{"formula": "Cl1 Cs6 F1 H4", "sg": "C2/m, no. 12", "xc": "r2SCAN meta-GGA", "volume [Å³/atom]": 33}